Relaxed structures from a DFT study of SiCl3 adsorbed on Si-terminated NiSi2(111) precovered with 13.0 Si per nm²

They can include metastable forms and reference structures, such as a clean host or a free molecule. Learned potentials proposed many of the starting structures, and made any amorphous part.

A slab (Cl3Ni36Si88), relaxed in rev-vdW-DF2 with the first 54 atoms held:
127
Lattice="11.5344 0 0 -5.7672 9.9891 0 0 0 30" pbc="T T F"
Si 0 2.22 6
Si 3.845 2.22 6
Si 7.69 2.22 6
Si -1.922 5.55 6
Si 1.922 5.55 6
Si 5.767 5.55 6
Si -3.845 8.879 6
Si 0 8.879 6
Si 3.845 8.879 6
Ni 1.922 1.11 6.785
Ni 5.767 1.11 6.785
Ni 9.612 1.11 6.785
Ni 0 4.44 6.785
Ni 3.845 4.44 6.785
Ni 7.69 4.44 6.785
Ni -1.922 7.769 6.785
Ni 1.922 7.769 6.785
Ni 5.767 7.769 6.785
Si 0 0 7.57
Si 3.845 0 7.57
Si 7.69 0 7.57
Si -1.922 3.33 7.57
Si 1.922 3.33 7.57
Si 5.767 3.33 7.57
Si -3.845 6.659 7.57
Si 0 6.659 7.57
Si 3.845 6.659 7.57
Si 1.922 1.11 9.139
Si 5.767 1.11 9.139
Si 9.612 1.11 9.139
Si 0 4.44 9.139
Si 3.845 4.44 9.139
Si 7.69 4.44 9.139
Si -1.922 7.769 9.139
Si 1.922 7.769 9.139
Si 5.767 7.769 9.139
Ni 0 0 9.924
Ni 3.845 0 9.924
Ni 7.69 0 9.924
Ni -1.922 3.33 9.924
Ni 1.922 3.33 9.924
Ni 5.767 3.33 9.924
Ni -3.845 6.659 9.924
Ni 0 6.659 9.924
Ni 3.845 6.659 9.924
Si 0 2.22 10.709
Si 3.845 2.22 10.709
Si 7.69 2.22 10.709
Si -1.922 5.55 10.709
Si 1.922 5.55 10.709
Si 5.767 5.55 10.709
Si -3.845 8.879 10.709
Si 0 8.879 10.709
Si 3.845 8.879 10.709
Si 3.874 0.008 12.284
Si -1.894 3.296 12.271
Si 1.948 3.312 12.287
Si 5.806 3.312 12.288
Si -3.82 6.64 12.28
Si 0.033 6.637 12.285
Si 3.879 6.636 12.275
Si -5.748 9.987 12.262
Si 1.961 9.984 12.268
Ni -3.834 8.88 13.04
Ni 0.049 8.876 13.046
Ni 3.877 8.863 13.018
Ni 0.017 2.204 13.073
Ni 3.878 2.222 13.096
Ni 7.738 2.2 13.074
Ni -1.892 5.497 13.061
Ni 1.955 5.534 13.071
Ni 5.804 5.532 13.071
Si -1.894 7.754 13.69
Si 1.975 7.767 13.838
Si 5.781 7.767 13.836
Si 1.94 1.105 13.851
Si 5.818 1.103 13.851
Si 9.647 1.065 13.897
Si 0.038 4.408 13.871
Si 3.881 4.437 13.889
Si 7.719 4.402 13.872
Si -1.874 5.486 15.42
Si 1.956 5.503 15.43
Si 5.841 5.5 15.433
Si 3.898 8.837 15.392
Si -3.851 8.89 15.399
Si 0.109 8.889 15.407
Si 0.002 2.184 15.452
Si 3.899 2.192 15.463
Si 7.794 2.179 15.456
Ni -1.874 7.756 15.91
Ni 1.987 7.711 16.146
Ni 5.812 7.709 16.147
Ni 9.672 0.994 16.242
Ni 1.941 1.1 16.175
Ni 5.857 1.1 16.174
Ni 0.039 4.41 16.228
Ni 7.756 4.403 16.233
Ni 3.901 4.432 16.261
Si -1.867 9.89 16.749
Si -3.71 6.692 16.792
Si -0.031 6.698 16.783
Si 9.666 3.213 17.021
Si 1.971 3.306 16.999
Si 5.826 3.301 17.007
Si 3.897 6.676 17.017
Si 0.026 0.038 17.248
Si 7.774 0.039 17.236
Si 2.062 7.988 18.537
Si 5.749 7.978 18.533
Si 1.79 1.258 18.63
Si 6.043 1.259 18.642
Si -0.02 4.548 18.679
Si 3.908 4.614 18.686
Si 7.834 4.555 18.685
Si 3.917 0.223 19.052
Si -3.778 6.881 19.134
Si 0.053 6.879 19.119
Si 9.672 3.194 19.407
Si 1.925 3.477 19.547
Si 5.891 3.479 19.549
Si 3.904 6.928 19.605
Si -1.86 8.017 19.9
Si -1.845 7.869 22.223
Cl -1.844 5.882 22.782
Cl -3.509 8.774 23.034
Cl -0.161 8.767 23.003

A slab (Cl3Ni36Si88), relaxed in rev-vdW-DF2 with the first 54 atoms held:
127
Lattice="11.5344 0 0 -5.7672 9.9891 0 0 0 30" pbc="T T F"
Si 0 2.22 6
Si 3.845 2.22 6
Si 7.69 2.22 6
Si -1.922 5.55 6
Si 1.922 5.55 6
Si 5.767 5.55 6
Si -3.845 8.879 6
Si 0 8.879 6
Si 3.845 8.879 6
Ni 1.922 1.11 6.785
Ni 5.767 1.11 6.785
Ni 9.612 1.11 6.785
Ni 0 4.44 6.785
Ni 3.845 4.44 6.785
Ni 7.69 4.44 6.785
Ni -1.922 7.769 6.785
Ni 1.922 7.769 6.785
Ni 5.767 7.769 6.785
Si 0 0 7.57
Si 3.845 0 7.57
Si 7.69 0 7.57
Si -1.922 3.33 7.57
Si 1.922 3.33 7.57
Si 5.767 3.33 7.57
Si -3.845 6.659 7.57
Si 0 6.659 7.57
Si 3.845 6.659 7.57
Si 1.922 1.11 9.139
Si 5.767 1.11 9.139
Si 9.612 1.11 9.139
Si 0 4.44 9.139
Si 3.845 4.44 9.139
Si 7.69 4.44 9.139
Si -1.922 7.769 9.139
Si 1.922 7.769 9.139
Si 5.767 7.769 9.139
Ni 0 0 9.924
Ni 3.845 0 9.924
Ni 7.69 0 9.924
Ni -1.922 3.33 9.924
Ni 1.922 3.33 9.924
Ni 5.767 3.33 9.924
Ni -3.845 6.659 9.924
Ni 0 6.659 9.924
Ni 3.845 6.659 9.924
Si 0 2.22 10.709
Si 3.845 2.22 10.709
Si 7.69 2.22 10.709
Si -1.922 5.55 10.709
Si 1.922 5.55 10.709
Si 5.767 5.55 10.709
Si -3.845 8.879 10.709
Si 0 8.879 10.709
Si 3.845 8.879 10.709
Si 0.026 0 12.28
Si 3.872 0.003 12.28
Si -1.897 3.322 12.279
Si 1.94 3.313 12.277
Si 5.805 3.312 12.277
Si 0.019 6.647 12.284
Si 3.873 6.638 12.272
Si -3.813 6.65 12.281
Si 1.947 9.984 12.282
Ni 1.945 5.532 13.046
Ni 5.801 5.53 13.042
Ni 3.872 8.857 13.027
Ni 0.016 2.222 13.088
Ni 3.873 2.228 13.073
Ni 7.729 2.216 13.084
Ni -1.896 5.542 13.078
Ni -3.808 8.873 13.055
Ni 0.016 8.868 13.06
Si 1.947 1.104 13.848
Si 5.799 1.101 13.842
Si 1.949 7.764 13.828
Si 5.795 7.763 13.823
Si 9.64 1.072 13.878
Si 0.022 4.439 13.891
Si 3.874 4.445 13.852
Si 7.723 4.431 13.884
Si -1.896 7.765 13.888
Si 3.886 2.219 15.421
Si 1.946 5.506 15.389
Si 5.834 5.501 15.387
Si 3.89 8.836 15.395
Si -3.825 8.891 15.417
Si 0.062 8.886 15.421
Si 0.013 2.199 15.458
Si 7.764 2.187 15.454
Si -1.88 5.534 15.454
Ni 1.946 7.702 16.123
Ni 5.834 7.695 16.116
Ni 9.661 0.99 16.22
Ni 1.952 1.092 16.177
Ni 5.822 1.088 16.169
Ni 3.893 4.448 16.208
Ni -1.88 7.764 16.232
Ni 0.036 4.441 16.257
Ni 7.746 4.424 16.25
Si 3.889 0.032 16.93
Si 9.658 3.163 16.936
Si 3.89 6.706 16.942
Si 1.978 3.323 16.959
Si 5.802 3.315 16.959
Si -3.811 6.677 16.969
Si 0.054 6.688 16.974
Si 0.017 0.067 17.223
Si 7.768 0.073 17.227
Si 1.977 8.018 18.474
Si 5.813 8.017 18.465
Si 1.804 1.289 18.6
Si 5.989 1.287 18.598
Si 3.901 4.724 18.613
Si -1.873 8.031 18.641
Si 7.651 4.848 18.71
Si 0.143 4.852 18.715
Si -1.87 3.739 19.197
Si 3.902 0.329 19.422
Si 1.993 3.562 19.501
Si 5.811 3.557 19.498
Si 3.899 7.004 19.511
Si -3.851 7.079 19.627
Si 0.105 7.083 19.638
Cl 9.628 0.396 20.739
Si 9.659 2.42 21.146
Cl -0.202 2.803 22.288
Cl 8.01 2.854 22.304

A slab (Cl3Ni36Si88), relaxed in rev-vdW-DF2 with the first 54 atoms held:
127
Lattice="11.5344 0 0 -5.7672 9.9891 0 0 0 30" pbc="T T F"
Si 0 2.22 6
Si 3.845 2.22 6
Si 7.69 2.22 6
Si -1.922 5.55 6
Si 1.922 5.55 6
Si 5.767 5.55 6
Si -3.845 8.879 6
Si 0 8.879 6
Si 3.845 8.879 6
Ni 1.922 1.11 6.785
Ni 5.767 1.11 6.785
Ni 9.612 1.11 6.785
Ni 0 4.44 6.785
Ni 3.845 4.44 6.785
Ni 7.69 4.44 6.785
Ni -1.922 7.769 6.785
Ni 1.922 7.769 6.785
Ni 5.767 7.769 6.785
Si 0 0 7.57
Si 3.845 0 7.57
Si 7.69 0 7.57
Si -1.922 3.33 7.57
Si 1.922 3.33 7.57
Si 5.767 3.33 7.57
Si -3.845 6.659 7.57
Si 0 6.659 7.57
Si 3.845 6.659 7.57
Si 1.922 1.11 9.139
Si 5.767 1.11 9.139
Si 9.612 1.11 9.139
Si 0 4.44 9.139
Si 3.845 4.44 9.139
Si 7.69 4.44 9.139
Si -1.922 7.769 9.139
Si 1.922 7.769 9.139
Si 5.767 7.769 9.139
Ni 0 0 9.924
Ni 3.845 0 9.924
Ni 7.69 0 9.924
Ni -1.922 3.33 9.924
Ni 1.922 3.33 9.924
Ni 5.767 3.33 9.924
Ni -3.845 6.659 9.924
Ni 0 6.659 9.924
Ni 3.845 6.659 9.924
Si 0 2.22 10.709
Si 3.845 2.22 10.709
Si 7.69 2.22 10.709
Si -1.922 5.55 10.709
Si 1.922 5.55 10.709
Si 5.767 5.55 10.709
Si -3.845 8.879 10.709
Si 0 8.879 10.709
Si 3.845 8.879 10.709
Si 3.874 0.008 12.283
Si -1.894 3.297 12.27
Si 1.948 3.313 12.287
Si 5.806 3.313 12.288
Si -3.82 6.641 12.28
Si 0.033 6.638 12.285
Si 3.879 6.637 12.275
Si -5.748 9.987 12.262
Si 1.961 9.985 12.268
Ni -3.835 8.881 13.04
Ni 0.049 8.877 13.046
Ni 3.876 8.864 13.018
Ni 0.016 2.204 13.073
Ni 3.878 2.222 13.096
Ni 7.738 2.2 13.074
Ni -1.892 5.497 13.061
Ni 1.954 5.534 13.072
Ni 5.803 5.533 13.071
Si -1.894 7.755 13.689
Si 1.975 7.768 13.838
Si 5.781 7.768 13.836
Si 1.939 1.105 13.851
Si 5.818 1.104 13.851
Si 9.647 1.066 13.897
Si 0.038 4.409 13.871
Si 3.88 4.438 13.889
Si 7.719 4.403 13.872
Si -1.874 5.486 15.42
Si 1.955 5.503 15.43
Si 5.841 5.501 15.433
Si 3.898 8.838 15.392
Si -3.852 8.891 15.399
Si 0.109 8.891 15.408
Si 0.001 2.184 15.452
Si 3.899 2.193 15.463
Si 7.794 2.179 15.456
Ni -1.874 7.757 15.909
Ni 1.987 7.712 16.146
Ni 5.811 7.71 16.148
Ni 9.671 0.995 16.243
Ni 1.94 1.101 16.175
Ni 5.857 1.101 16.175
Ni 0.038 4.41 16.228
Ni 7.756 4.403 16.233
Ni 3.901 4.433 16.261
Si -1.867 9.892 16.749
Si -3.71 6.693 16.79
Si -0.031 6.698 16.782
Si 9.665 3.215 17.024
Si 1.97 3.308 16.998
Si 5.825 3.303 17.007
Si 3.897 6.677 17.017
Si 0.026 0.039 17.248
Si 7.774 0.04 17.236
Si 2.061 7.99 18.538
Si 5.748 7.979 18.533
Si 1.789 1.26 18.63
Si 6.041 1.259 18.641
Si -0.023 4.549 18.679
Si 3.907 4.616 18.685
Si 7.832 4.552 18.684
Si 3.916 0.224 19.053
Si -3.778 6.88 19.13
Si 0.052 6.882 19.118
Si 9.67 3.194 19.411
Si 1.923 3.479 19.547
Si 5.888 3.479 19.549
Si 3.903 6.93 19.605
Si -1.862 8.017 19.898
Si -1.826 7.888 22.221
Cl -1.831 5.908 22.801
Cl -3.473 8.814 23.045
Cl -0.124 8.784 22.962

A slab (Cl3Ni36Si88), relaxed in rev-vdW-DF2 with the first 54 atoms held:
127
Lattice="11.5344 0 0 -5.7672 9.9891 0 0 0 30" pbc="T T F"
Si 0 2.22 6
Si 3.845 2.22 6
Si 7.69 2.22 6
Si -1.922 5.55 6
Si 1.922 5.55 6
Si 5.767 5.55 6
Si -3.845 8.879 6
Si 0 8.879 6
Si 3.845 8.879 6
Ni 1.922 1.11 6.785
Ni 5.767 1.11 6.785
Ni 9.612 1.11 6.785
Ni 0 4.44 6.785
Ni 3.845 4.44 6.785
Ni 7.69 4.44 6.785
Ni -1.922 7.769 6.785
Ni 1.922 7.769 6.785
Ni 5.767 7.769 6.785
Si 0 0 7.57
Si 3.845 0 7.57
Si 7.69 0 7.57
Si -1.922 3.33 7.57
Si 1.922 3.33 7.57
Si 5.767 3.33 7.57
Si -3.845 6.659 7.57
Si 0 6.659 7.57
Si 3.845 6.659 7.57
Si 1.922 1.11 9.139
Si 5.767 1.11 9.139
Si 9.612 1.11 9.139
Si 0 4.44 9.139
Si 3.845 4.44 9.139
Si 7.69 4.44 9.139
Si -1.922 7.769 9.139
Si 1.922 7.769 9.139
Si 5.767 7.769 9.139
Ni 0 0 9.924
Ni 3.845 0 9.924
Ni 7.69 0 9.924
Ni -1.922 3.33 9.924
Ni 1.922 3.33 9.924
Ni 5.767 3.33 9.924
Ni -3.845 6.659 9.924
Ni 0 6.659 9.924
Ni 3.845 6.659 9.924
Si 0 2.22 10.709
Si 3.845 2.22 10.709
Si 7.69 2.22 10.709
Si -1.922 5.55 10.709
Si 1.922 5.55 10.709
Si 5.767 5.55 10.709
Si -3.845 8.879 10.709
Si 0 8.879 10.709
Si 3.845 8.879 10.709
Si 0.026 0 12.28
Si 3.872 0.003 12.28
Si -1.897 3.322 12.279
Si 1.94 3.313 12.277
Si 5.805 3.312 12.277
Si 0.019 6.647 12.284
Si 3.873 6.638 12.272
Si -3.813 6.65 12.281
Si 1.947 9.984 12.282
Ni 1.945 5.532 13.046
Ni 5.801 5.53 13.042
Ni 3.872 8.857 13.027
Ni 0.016 2.222 13.088
Ni 3.873 2.228 13.073
Ni 7.729 2.216 13.085
Ni -1.896 5.542 13.078
Ni -3.808 8.873 13.055
Ni 0.016 8.868 13.06
Si 1.947 1.104 13.848
Si 5.799 1.101 13.842
Si 1.949 7.764 13.828
Si 5.795 7.763 13.822
Si 9.641 1.071 13.878
Si 0.022 4.439 13.891
Si 3.874 4.445 13.852
Si 7.724 4.431 13.884
Si -1.895 7.765 13.887
Si 3.886 2.219 15.421
Si 1.947 5.506 15.389
Si 5.834 5.5 15.387
Si 3.891 8.836 15.395
Si -3.824 8.891 15.417
Si 0.062 8.886 15.421
Si 0.013 2.199 15.458
Si 7.765 2.186 15.454
Si -1.88 5.534 15.454
Ni 1.946 7.702 16.123
Ni 5.834 7.694 16.115
Ni 9.662 0.99 16.22
Ni 1.953 1.092 16.176
Ni 5.823 1.088 16.17
Ni 3.893 4.448 16.208
Ni -1.88 7.763 16.231
Ni 0.036 4.441 16.257
Ni 7.747 4.424 16.251
Si 3.89 0.032 16.93
Si 9.658 3.162 16.937
Si 3.89 6.705 16.941
Si 1.978 3.322 16.959
Si 5.802 3.315 16.959
Si -3.811 6.676 16.969
Si 0.054 6.688 16.974
Si 0.018 0.066 17.222
Si 7.769 0.074 17.228
Si 1.978 8.019 18.475
Si 5.814 8.016 18.464
Si 1.804 1.289 18.6
Si 5.99 1.288 18.599
Si 3.9 4.724 18.613
Si -1.873 8.031 18.641
Si 7.651 4.848 18.711
Si 0.142 4.851 18.715
Si -1.87 3.738 19.198
Si 3.903 0.329 19.421
Si 1.992 3.561 19.502
Si 5.81 3.558 19.498
Si 3.899 7.004 19.511
Si -3.85 7.079 19.626
Si 0.105 7.083 19.638
Cl 9.69 0.395 20.74
Si 9.665 2.418 21.147
Cl -0.219 2.847 22.307
Cl 7.993 2.808 22.288

A slab (Cl3Ni36Si88), relaxed in rev-vdW-DF2 with the first 54 atoms held:
127
Lattice="11.5344 0 0 -5.7672 9.9891 0 0 0 30" pbc="T T F"
Si 0 2.22 6
Si 3.845 2.22 6
Si 7.69 2.22 6
Si -1.922 5.55 6
Si 1.922 5.55 6
Si 5.767 5.55 6
Si -3.845 8.879 6
Si 0 8.879 6
Si 3.845 8.879 6
Ni 1.922 1.11 6.785
Ni 5.767 1.11 6.785
Ni 9.612 1.11 6.785
Ni 0 4.44 6.785
Ni 3.845 4.44 6.785
Ni 7.69 4.44 6.785
Ni -1.922 7.769 6.785
Ni 1.922 7.769 6.785
Ni 5.767 7.769 6.785
Si 0 0 7.57
Si 3.845 0 7.57
Si 7.69 0 7.57
Si -1.922 3.33 7.57
Si 1.922 3.33 7.57
Si 5.767 3.33 7.57
Si -3.845 6.659 7.57
Si 0 6.659 7.57
Si 3.845 6.659 7.57
Si 1.922 1.11 9.139
Si 5.767 1.11 9.139
Si 9.612 1.11 9.139
Si 0 4.44 9.139
Si 3.845 4.44 9.139
Si 7.69 4.44 9.139
Si -1.922 7.769 9.139
Si 1.922 7.769 9.139
Si 5.767 7.769 9.139
Ni 0 0 9.924
Ni 3.845 0 9.924
Ni 7.69 0 9.924
Ni -1.922 3.33 9.924
Ni 1.922 3.33 9.924
Ni 5.767 3.33 9.924
Ni -3.845 6.659 9.924
Ni 0 6.659 9.924
Ni 3.845 6.659 9.924
Si 0 2.22 10.709
Si 3.845 2.22 10.709
Si 7.69 2.22 10.709
Si -1.922 5.55 10.709
Si 1.922 5.55 10.709
Si 5.767 5.55 10.709
Si -3.845 8.879 10.709
Si 0 8.879 10.709
Si 3.845 8.879 10.709
Si 3.875 0.008 12.284
Si -1.894 3.297 12.27
Si 1.949 3.313 12.287
Si 5.807 3.312 12.288
Si -3.819 6.641 12.28
Si 0.033 6.638 12.285
Si 3.88 6.637 12.275
Si -5.748 9.987 12.262
Si 1.961 9.985 12.268
Ni -3.834 8.881 13.04
Ni 0.049 8.877 13.046
Ni 3.877 8.864 13.018
Ni 0.017 2.204 13.073
Ni 3.879 2.223 13.096
Ni 7.739 2.2 13.074
Ni -1.892 5.497 13.061
Ni 1.955 5.534 13.071
Ni 5.804 5.532 13.071
Si -1.893 7.754 13.691
Si 1.975 7.768 13.838
Si 5.782 7.768 13.837
Si 1.94 1.105 13.851
Si 5.819 1.104 13.85
Si 9.648 1.066 13.897
Si 0.038 4.409 13.871
Si 3.881 4.438 13.889
Si 7.719 4.403 13.873
Si -1.873 5.487 15.42
Si 1.957 5.504 15.43
Si 5.842 5.501 15.433
Si 3.899 8.838 15.392
Si -3.851 8.891 15.399
Si 0.109 8.89 15.407
Si 0.003 2.185 15.452
Si 3.9 2.193 15.463
Si 7.795 2.18 15.456
Ni -1.874 7.756 15.911
Ni 1.988 7.713 16.146
Ni 5.813 7.709 16.148
Ni 9.672 0.995 16.242
Ni 1.941 1.101 16.174
Ni 5.858 1.101 16.173
Ni 0.039 4.412 16.228
Ni 7.757 4.405 16.233
Ni 3.901 4.433 16.261
Si -1.866 9.891 16.747
Si -3.709 6.693 16.796
Si -0.03 6.699 16.784
Si 9.667 3.215 17.021
Si 1.971 3.308 16.998
Si 5.826 3.303 17.006
Si 3.897 6.677 17.017
Si 0.027 0.039 17.249
Si 7.775 0.04 17.236
Si 2.063 7.99 18.538
Si 5.751 7.979 18.533
Si 1.791 1.26 18.63
Si 6.045 1.262 18.641
Si -0.019 4.55 18.678
Si 3.909 4.617 18.686
Si 7.836 4.557 18.684
Si 3.919 0.225 19.048
Si -3.777 6.882 19.139
Si 0.055 6.882 19.12
Si 9.673 3.196 19.408
Si 1.927 3.479 19.547
Si 5.892 3.481 19.548
Si 3.906 6.93 19.605
Si -1.857 8.021 19.899
Si -1.82 7.923 22.224
Cl -1.794 5.954 22.841
Cl -3.48 8.84 23.03
Cl -0.133 8.858 22.954

A slab (Ni36Si87), relaxed in rev-vdW-DF2 with the first 54 atoms held:
123
Lattice="11.5344 0 0 -5.7672 9.9891 0 0 0 30" pbc="T T F"
Si 0 2.22 6
Si 3.845 2.22 6
Si 7.69 2.22 6
Si -1.922 5.55 6
Si 1.922 5.55 6
Si 5.767 5.55 6
Si -3.845 8.879 6
Si 0 8.879 6
Si 3.845 8.879 6
Ni 1.922 1.11 6.785
Ni 5.767 1.11 6.785
Ni 9.612 1.11 6.785
Ni 0 4.44 6.785
Ni 3.845 4.44 6.785
Ni 7.69 4.44 6.785
Ni -1.922 7.769 6.785
Ni 1.922 7.769 6.785
Ni 5.767 7.769 6.785
Si 0 0 7.57
Si 3.845 0 7.57
Si 7.69 0 7.57
Si -1.922 3.33 7.57
Si 1.922 3.33 7.57
Si 5.767 3.33 7.57
Si -3.845 6.659 7.57
Si 0 6.659 7.57
Si 3.845 6.659 7.57
Si 1.922 1.11 9.139
Si 5.767 1.11 9.139
Si 9.612 1.11 9.139
Si 0 4.44 9.139
Si 3.845 4.44 9.139
Si 7.69 4.44 9.139
Si -1.922 7.769 9.139
Si 1.922 7.769 9.139
Si 5.767 7.769 9.139
Ni 0 0 9.924
Ni 3.845 0 9.924
Ni 7.69 0 9.924
Ni -1.922 3.33 9.924
Ni 1.922 3.33 9.924
Ni 5.767 3.33 9.924
Ni -3.845 6.659 9.924
Ni 0 6.659 9.924
Ni 3.845 6.659 9.924
Si 0 2.22 10.709
Si 3.845 2.22 10.709
Si 7.69 2.22 10.709
Si -1.922 5.55 10.709
Si 1.922 5.55 10.709
Si 5.767 5.55 10.709
Si -3.845 8.879 10.709
Si 0 8.879 10.709
Si 3.845 8.879 10.709
Si 0.017 -0.001 12.264
Si 3.874 0.009 12.279
Si -1.894 3.291 12.272
Si 1.947 3.312 12.29
Si 5.808 3.312 12.292
Si -3.82 6.639 12.275
Si 0.033 6.636 12.28
Si 3.879 6.637 12.276
Si 1.964 9.986 12.269
Ni -1.893 5.493 13.047
Ni -3.834 8.879 13.027
Ni 0.048 8.876 13.031
Ni 3.877 8.859 13.027
Ni 0.018 2.204 13.087
Ni 3.878 2.222 13.096
Ni 7.737 2.2 13.088
Ni 1.955 5.534 13.072
Ni 5.804 5.535 13.074
Si -1.893 7.752 13.677
Si 1.941 1.097 13.849
Si 1.969 7.771 13.843
Si 5.786 7.771 13.843
Si 5.816 1.096 13.851
Si 9.647 1.063 13.913
Si 0.034 4.412 13.872
Si 3.881 4.439 13.881
Si 7.722 4.406 13.874
Si -1.875 5.488 15.402
Si 1.953 5.507 15.43
Si 5.843 5.506 15.433
Si 3.897 8.837 15.409
Si -3.846 8.89 15.382
Si 0.104 8.889 15.389
Si 0.002 2.183 15.474
Si 3.899 2.193 15.461
Si 7.793 2.179 15.478
Ni -1.874 7.749 15.887
Ni 1.954 1.091 16.174
Ni 5.845 1.091 16.176
Ni 0.034 4.428 16.23
Ni 3.901 4.437 16.243
Ni 7.757 4.421 16.234
Ni 1.968 7.711 16.152
Ni 5.831 7.711 16.155
Ni 9.67 0.993 16.268
Si -3.695 6.702 16.81
Si -0.046 6.708 16.802
Si -1.867 9.869 16.753
Si 9.664 3.229 17.028
Si 1.967 3.305 16.961
Si 5.825 3.301 16.972
Si 3.896 6.683 16.994
Si 0.034 0.046 17.297
Si 7.768 0.057 17.3
Si 5.827 7.94 18.532
Si 1.979 7.951 18.531
Si 1.872 1.219 18.608
Si 5.961 1.229 18.62
Si -0.034 4.642 18.697
Si 3.906 4.612 18.68
Si 7.845 4.644 18.704
Si 3.921 0.018 19.074
Si -0.12 6.992 19.141
Si -3.61 6.987 19.151
Si -1.863 3.251 19.398
Si 1.906 3.475 19.457
Si 5.906 3.479 19.468
Si 3.9 6.932 19.529
Si -1.861 8.024 20.427
